{"compound": "monoclinic Nd(SO4)Cl", "space_group": "#14", "method": "r2SCAN", "hole mass along the a-axis [m_e]": 0.83, "mh* along b [m_e]": 8.9, "effective hole mass along the ab-plane normal [m_e]": 9.0}